Computed values

Ni2PdSn4 (R-3m) by r²SCAN -> cell volume per atom 19.1 A^3/atom